Computed values

According to RPBE//rev-vdW-DF2, the reaction HCOOH* → HCO* + OH* on Ir(111) precovered with 1.9 (EtCp) per nm² (1.61 nm² cell) has a barrier height from the adsorbed reactant to the transition state of 0.89 eV and a reverse reaction barrier with respect to separately adsorbed products of 0.21 eV.

At the r²SCAN + one-dimensional multiphonon theory with HSE06 coupling level, the N-vacancy pair (N(C)–Va(C)) in 4H-SiC (C(h) and C(k) sites, total magnetization 1 μ_B (q = 0) and 0 μ_B (q = -1)) (remark: such values missed their lab check badly, and real capture can be far faster) shows a direct NMP electron capture cross section, 300 K, charge state 0 of 4.4e-17 cm².

According to transition-state theory with Eckart tunneling on CCSD(T)//ωB97X-D3(BJ), the vapor-phase conversion of WH2Cl3 and SiH4 into WH3Cl2 and SiH3Cl by exchange of ligands (remark: not checked against measurements; a structure keeps a stray imaginary mode; strong spin-orbit coupling is left out; its basis overbinds saddles with such heavy atoms, so the barrier is probably too low) has a base-10 logarithm of the limiting high-pressure rate constant k∞ in cm³ molecule⁻¹ s⁻¹ at 100 °C of -22.5, a base-10 logarithm of the limiting high-pressure rate constant k∞ in cm³ molecule⁻¹ s⁻¹ at 200 °C of -20.7, a base-10 logarithm of the limiting high-pressure rate constant k∞ in cm³ molecule⁻¹ s⁻¹ at 300 °C of -19.5 and a base-10 logarithm of the limiting high-pressure rate constant k∞ in cm³ molecule⁻¹ s⁻¹ at 400 °C of -18.7.

According to DD-PBE0 on HSE06 geometries, the Mg-P pair (Mg(Si)–P(Si)) in beta-Si3N4 (#176) (charge +1, spin 1, about C1 symmetry, nucleus: P with 4 N at 1.57 to 1.69 Å, part of the defect, 3.58 Å from the atom with the most spin) has a spin-up minus spin-down electron count in the atom's Voronoi cell of 0.001 electrons.

At the DFT (r2SCAN) level, a Ga atom (bonded to 4 O; 3.61 Å from the defect) at an O vacancy (charge 0; the missing O was bonded to 3 Ga; nearest metals Ga at 1.4 Å, Ga at 1.6 Å, Ga at 2.6 Å, Ga at 3.3 Å and Ga at 3.3 Å) in amorphous ternary oxide containing gallium and zinc in a mole ratio of 5 to 1 (remark: such values missed their lab check; a learned potential made the glass; includes a lasting rearrangement of the glass; the sign means little, as η is near 1) shows a gallium-71 quadrupolar coupling C_Q of 12.5 MHz and a quadrupolar asymmetry parameter ηQ of 0.98.

At the r²SCAN with a full core hole level, an O atom (neighbours Ga at 1.88 Å (which has 4 O), Ga at 1.88 Å (4 O), Ga at 1.94 Å (4 O)) in amorphous ternary oxide containing indium and gallium in a mole ratio of 1 to 5 (no defects, quench #5, broadening = 1 eV, energy calibrated to expt. ZnO peak) (remark: not checked against measurements; a learned potential made the glass) shows an O K-edge absorption cross section at the 1st of 3 peaks of 1.21 Mb, an O K-edge absorption cross section at the 2nd of 3 peaks of 1.10 Mb and a σ_abs at the 3rd of 3 O K-edge peaks of 0.55 Mb.

According to DFT (PBEsol), Si solute atom at the [1-10]-axis Σ11 symmetric tilt CSL boundary on the (332) plane of fcc Al (Γ = 1/1.12 atoms/nm²) (remark: only its sign in r2SCAN was checked against measurements) has a solute-induced change in the work of separation per solute atom in the Rice-Wang model, solute staying where cleavage leaves it (negative = embrittling) of 0.08 eV.

At the RPBE//r²SCAN+rVV10 level, bare Ru(10-10) following bromine adsorption, 1.1 × 10¹⁴ cm⁻² Br added (0.92 nm² supercell) (remark: r2SCAN+rVV10 missed its lab check on level shifts; r2SCAN+rVV10's magnetism here may be an artefact) shows a work function of 4.70 eV and a ΔWF vs. unmodified surface of 0.13 eV.

At the HSE06 at r²SCAN's lattice level, O on P's site in zinc-blende GaP (F-43m) (charge -1, Cs symmetry) shows an average O–Ga bond length (2 bonds of the defect O, 64-site supercell, single k-point) of 1.913 Å.

According to hybrid DFT (HSE06), Fe on In's site with added H near the interface of amorphous HfO2 on amorphous In2O3 (3.0 Å into the amorphous In2O3 from interface 1) (remark: one site in one model; not checked against measurements) has a hydrogen binding energy with respect to interstitial H 4.9 Å into amorphous In2O3 (positive = bound), Fermi level at the conduction-band minimum of amorphous In2O3 of 0.27 eV.

According to DFT (PBEsol), He(i) migration in theta-Al2O3 (path: the lowest for long-range travel along one line, charge 0) (remark: not checked against measurements) has an Em of 0.79 eV, a migration volume (positive if pressure raises the barrier) of 2.4 Å^3, a dE_m/dε for in-plane biaxial strain, (001) plane (ε > 0 in tension) of -61 meV/% and a strain derivative of the migration barrier for uniaxial stress along [100] (tensile strain positive) of -18 meV/%.

At the hybrid DFT (HSE06) level, Ti on Mg's site next to a vacancy of Mg in MgO (Fm-3m) (charge +1, spin 1/2, about Cs symmetry, nucleus: Mg with 6 O at 2.01 to 2.23 Å, 2.23 Å from the atom with the most spin) (remark: HSE06, which gave the structure, may spread the hole too far) shows a ²⁵Mg NQCC of 5.86 MHz, an electric field gradient asymmetry parameter of 0.01, a spin-up minus spin-down electron count in the atom's Voronoi cell of 0.007 electrons, a PAW-sphere s spin population of the atom of -0.002 electrons, a spin-up minus spin-down p occupation in the atom's PAW sphere of 0.001 electrons and a Nd↑ − Nd↓ in the atom's PAW sphere of 0.002 electrons.

At the r²SCAN ΔSCF level, an O atom (neighbours Ga at 1.85 Å (which has 4 O), Zn at 1.95 Å (4 O), In at 2.14 Å (6 O); 2.57 Å from the defect) at interstitial H (charge -1; as H on metal; nearest metals In at 1.8 Å, Ga at 2.0 Å, Zn at 2.0 Å, Ga at 2.8 Å and Ga at 3.1 Å) in a-In–Ga–Zn–O with cation ratio In:Ga:Zn = 3:2:1 (remark: not checked against measurements; a learned potential made the glass; usually not the lowest form at this charge; without the cell's charged background, about 0.2 eV higher per unit of positive charge) shows an EB(O 1s) − ⟨EB(O 1s, defect-free film)⟩ of -0.36 eV.

According to r²SCAN+rVV10, the band of the bend of SiH bonded to three Si (8 modes per cell) at the reacting site after the step SiCl4(g) → SiCl3* + Cl* (at two bonded surface atoms (bare Si and bare Si)) on H/Si(110) (H-capped everywhere but the reacting site) (1.3 nm² surface cell) (remark: not checked against measurements; the product may have lower forms) has an out-of-plane IR intensity per cell of 4.3 km/mol.

At the rev-vdW-DF2 level, an ordered monolayer of the thiol C7H8S (R-SH → RS* + H*, R = benzyl, H* on a surface anion) on bare AlN(10-10) (4.32 molecules per nm², 2 per cell) (remark: this kind of calculation missed its lab check) shows a height of the monolayer's topmost atom above that of the uncoated surface, excluding hydrogen atoms of 7.0 Å.

At the hybrid DFT (HSE06) level, Ti on Hf's site next to interstitial H in HfSiO4 (I41/amd) (in its lowest form at each charge) (remark: the supercell may bias an open shell's anisotropy; not checked against measurements) shows a (+1/0) charge transition level above the VBM at -1.5% hydrostatic volume change of 3.420 eV, a (+1/0) charge transition level above the VBM at +1.5% hydrostatic volume change of 3.221 eV, a (+1/0) charge transition level above the VBM at -2% biaxial strain in the (001) plane of 3.537 eV, a (+1/0) charge transition level above the VBM at +2% biaxial strain in the (001) plane of 3.123 eV, a defect level E(+1/0) − Ev in the most stable orientation, uniaxially stressed along [100] to -1% strain of 3.390 eV and a defect level E(+1/0) − Ev in the most stable orientation, uniaxially stressed along [100] to +1% strain of 3.293 eV.

At the HISS level, the As-H pair (As(Ga)–H(i)) in GaAs (spin magnetic moments of 0 and 1 μB in charge states +1 and 0, respectively, metastable in charge state +1) (remark: one charge is never the lowest (negative U); such barriers missed their lab check, and real ones can be far lower) shows an Eb (Marcus), electron capture, q = +1 of 0.99 eV, an Eb,p (classical, CC diagram, q = 0 before capture) of 1.07 eV and a Marcus activation energy for hole capture by the defect in charge state 0 of 0.73 eV.

According to optB86b-vdW, AbC AcB-stacked SnSSe on ZrSe2, with SnSSe ordered Se-Sn-S from the bottom (sites labeled bottom to top, uppercase for anions and lowercase for cations, strained to the same lattice parameter) (remark: not checked against measurements; sensitive to the choice of valence shells) has a spacing of the atomic planes bounding the van der Waals gap of 2.998 Å.

According to DFT (r2SCAN), F bound to the C vacancy in NbC (#225) (6 Nb and 12 C around the F atom, energy to form the vacancy counted, F2 gas as the F source, removed C placed in a pure C reservoir) (remark: not checked against measurements; the defect's cell may have distorted, which slightly raises its energy) has an E_sol (no ZPE) of -2.67 eV and a heat of solution with zero-point correction of -2.66 eV.

According to B3LYP-D4/C-PCM, TS2 of the aqueous Ga(OH)F(H2O)-NHGa(OH)2(H2O) + HF + H3O⁺ reaction (Ga–N cleavage, cluster model of GaN) (3 further explicit waters, etchant at 1 mol/L, its parts already together, a path on which the metal first binds the new group; at this point: Ga-N breaks and H transfer) has a Ga-N bond distance (bond to the leaving group) of 2.837 Å and an abs(ν_imag) of 186 cm⁻¹.

At the r²SCAN+rVV10 level, single Cs atom on free-standing monolayer 1H-WS2 with one S of the top layer substituted by O (remark: not checked against measurements) shows a crossing barrier from the upper face to the lower face, with the landed adatom as initial state of 14.66 eV and an Eb(bottom→top) through the sheet, referenced to the landing site of 14.15 eV.

At the DD-RSH-CAM level, a Pd-on-Ga substitution in GaAl3P4 (#215) (ordered alloy) shows a r_min(Pd–P), charge state q = +1 of 2.33 Å, a displacement of Pd from the lattice site in charge state +1 of 0.20 Å, a r_min(Pd–P), charge state q = 0 of 2.38 Å, a displacement of Pd from the lattice site in charge state 0 of 0.01 Å, a r_min(Pd–P), charge state q = -1 of 2.38 Å and a displacement of Pd from the lattice site in charge state -1 of 0.15 Å.

According to DFT (PBEsol), nitrogen-doped polar orthorhombic Hf0.5Zr0.5O2 (space group Pca2_1), N on 3.12% of anion sites, compensating V_O on 1.56% of O sites (film orientation (001), biaxial strain 0%, one Hf16Zr16O61N2 SQS, switching path: uniform, via tetragonal) (remark: the same calculation in r2SCAN+rVV10 missed its lab check; the tetragonal structure is distorted; real films switch at far lower fields) has an intrinsic coercive field for forward switching, from the steepest slope of the energy path of 13.5 MV/cm and an intrinsic Ec from the steepest slope of the path (backward) of 10.4 MV/cm.

According to hybrid DFT (HSE06), C on Ga's site with added H near the interface of Al2O3 on GaN(0001) (Ga-face GaN(0001)/Al2O3, interface no. 1, 1.3 Å on the GaN side) (remark: one site in one model; the passivant doesn't stay bonded at the defect; its depth differs with its charge; not checked against measurements) has a H binding energy, EF at the valence band top of GaN, reference interstitial H 5.1 Å into GaN, positive when bound of 1.86 eV and an energy gained by moving H from an interstitial site 5.1 Å into GaN to the bound site, EF at the gap centre of GaN of 1.86 eV.